Formula; Symmetry; System; Method; Remark; Result
rhombohedral aluminum carbide; -; +2% uniaxial strain along [0001], other dimensions held; PET-OMAD-S (machine-learned potential); -; "energy relative to the unstrained cell 4.832 meV/atom; uniaxial stress, positive in tension 6.592 GPa"
CdZnS2; P3m1; -3% biaxial strain in the (11-20) plane, other dimensions held; DFT (PBEsol); -; "energy relative to the unstrained cell 21.83 meV/atom; mean in-plane stress, positive in tension -5.307 GPa"
CsYCdSe3; Cmcm; +2.4% shear strain between [010] and [001]; MACE-MPA-0+D3(BJ) (machine-learned potential); -; "energy relative to the unstrained cell 0.703 meV/atom; shear stress 0.306 GPa"
orthorhombic tridymite (silica); C2221; +1.5% biaxial strain in the (001) plane, other dimensions held; Vashishta (force field); -; "energy relative to the unstrained cell 1.329 meV/atom; mean in-plane stress, positive in tension 0.946 GPa"
Ge5 Si3 Sn2; I-4m2; +1.2% biaxial strain in the (001) plane; DFT (PBEsol); doubtful; energy relative to the unstrained cell 2.379 meV/atom
Al1 N6 Sc2 Y3; P3m1; -1% biaxial strain in the (0001) plane; DFT (PBE); -; "energy relative to the unstrained cell 3.316 meV/atom; mean in-plane stress, positive in tension -4.155 GPa"
Co1 Sb2 Te4; -; two-dimensional crystal, -1.5% biaxial strain in its plane; MACE-MPA-0 (machine-learned potential); -; "energy relative to the unstrained cell 2.554 meV/atom; mean in-plane stress, positive in tension -1.334 N/m"
Fe1 Ni2 O4; Fd-3m; +1.6% biaxial strain in the (001) plane, other dimensions held; PET-OMAD-S (machine-learned potential); -; "energy relative to the unstrained cell 6.544 meV/atom; mean in-plane stress, positive in tension 7.034 GPa"
Ge7 Se1 Te6; R3; -3.6% biaxial strain in the (0001) plane, other dimensions held; PET-MAD-S 1.6 (machine-learned potential); -; "energy relative to the unstrained cell 23.33 meV/atom; mean in-plane stress, positive in tension -4.108 GPa"
thallium iodide; -; two-dimensional crystal, +3% biaxial strain in its plane; DFT (PBEsol); -; "energy relative to the unstrained cell 9.219 meV/atom; mean in-plane stress, positive in tension 0.820 N/m"
L12 PdAu3; Pm-3m; +3% uniaxial strain along [001], other dimensions held; EAM (force field); -; "energy relative to the unstrained cell 8.446 meV/atom; uniaxial stress, positive in tension 5.287 GPa"
Re7 W1; Pmmm; +3% uniaxial strain along [100]; SevenNet-0 (machine-learned potential); -; "energy relative to the unstrained cell 3.794 meV/atom; uniaxial stress, positive in tension 2.577 GPa"
S5 Se3 Sn4; R3m; -1.6% biaxial strain in the (0001) plane; MACE-MPA-0 (machine-learned potential); -; "energy relative to the unstrained cell 3.650 meV/atom; mean in-plane stress, positive in tension -1.464 GPa"
hcp cobalt; -; +1.6% biaxial strain in the (0001) plane; AM05; doubtful; energy relative to the unstrained cell 8.419 meV/atom
Mo1 O6 W1; P4cc; +1% biaxial strain in the (001) plane, other dimensions held; DFT-LDA; doubtful: it includes the strain energy of another functional's geometry; energy relative to the unstrained cell 3.984 meV/atom
Cd1 O4 Zn3; Amm2; +3% biaxial strain in the (001) plane; SevenNet-l3i5+D3(BJ) (machine-learned potential); -; "energy relative to the unstrained cell 4.436 meV/atom; mean in-plane stress, positive in tension 1.739 GPa"
gamma-GaSe; R3m; -0.8% biaxial strain in the (0001) plane; PBE+D3(BJ); -; "energy relative to the unstrained cell 1.266 meV/atom; mean in-plane stress, positive in tension -0.913 GPa"
InAlO3; Cm; -1% biaxial strain in the (001) plane; DFT-LDA; -; "energy relative to the unstrained cell 1.545 meV/atom; mean in-plane stress, positive in tension -1.900 GPa"
Co1 Si1 Ti1; P-62m; -0.75% uniaxial strain along [0001]; PET-OMat-S (machine-learned potential); -; "energy relative to the unstrained cell 0.371 meV/atom; uniaxial stress, positive in tension -1.211 GPa"
IGZO; R3m; +1.5% uniaxial strain along [0001]; DFT (PBEsol); -; "energy relative to the unstrained cell 1.256 meV/atom; uniaxial stress, positive in tension 2.690 GPa"
fluorite-type nickel disilicide; -; -1% biaxial strain in the (111) plane; GFN1-xTB (tight binding); -; "energy relative to the unstrained cell 0.959 meV/atom; mean in-plane stress, positive in tension -0.786 GPa"
KMgAs; P4/nmm; -1.5% biaxial strain in the (100) plane; DFT (PBE); -; "energy relative to the unstrained cell 2.578 meV/atom; mean in-plane stress, positive in tension -1.014 GPa"
wurtzite SiGe; -; +3.6% biaxial strain in the (0001) plane; DFT-LDA; -; "energy relative to the unstrained cell 33.24 meV/atom; mean in-plane stress, positive in tension 6.650 GPa"
Fe7 Ni1; C2/m; +2% biaxial strain in the (001) plane; EAM (force field); -; "energy relative to the unstrained cell 11.63 meV/atom; mean in-plane stress, positive in tension 7.722 GPa"
Rb6ClBr5; C2/m; +0.5% biaxial strain in the (100) plane; r2SCAN meta-GGA; -; "energy relative to the unstrained cell 0.145 meV/atom; mean in-plane stress, positive in tension 0.176 GPa"
Cd2 Zr1; I4/mmm; +1.5% biaxial strain in the (001) plane; PET-OMAD-S (machine-learned potential); -; "energy relative to the unstrained cell 2.224 meV/atom; mean in-plane stress, positive in tension 1.037 GPa"
Fe3 Ni3 Pt2; Pmmm; +4.5% shear strain between [100] and [010]; PET-OMat-S (machine-learned potential); -; "energy relative to the unstrained cell 9.581 meV/atom; shear stress 5.479 GPa"
Co1 Ti1; Pm-3m; +1.5% biaxial strain in the (001) plane, other dimensions held; MEAM (force field); -; "energy relative to the unstrained cell 7.001 meV/atom; mean in-plane stress, positive in tension 5.818 GPa"
cubic scandium nitride; -; -1.6% uniaxial strain along [110]; SevenNet-l3i5 (machine-learned potential); -; "energy relative to the unstrained cell 3.252 meV/atom; uniaxial stress, positive in tension -5.731 GPa"
Al3 Ni1 Pt1; P3m1; +3% biaxial strain in the (0001) plane, other dimensions held; MACE-MPA-0 (machine-learned potential); -; "energy relative to the unstrained cell 24.79 meV/atom; mean in-plane stress, positive in tension 8.109 GPa"
NbTi3Si4; Pmmm; -1.2% biaxial strain in the (001) plane; PET-OMat-S (machine-learned potential); -; "energy relative to the unstrained cell 2.886 meV/atom; mean in-plane stress, positive in tension -2.497 GPa"
titanium; P6/mmm; +0.8% biaxial strain in the (11-20) plane; MACE-MPA-0 (machine-learned potential); -; "energy relative to the unstrained cell 1.422 meV/atom; mean in-plane stress, positive in tension 1.671 GPa"